Computed values

At the r2SCAN level, V12AlGe3 in Pmmm shows a field gradient Vzz (Al) of 0.16 ×10²¹ V/m², a field gradient's asymmetry (Al) of 0.34, a quadrupole coupling size (Al) of 0.578 MHz and a highest NQR line (Al) of 0.170 MHz.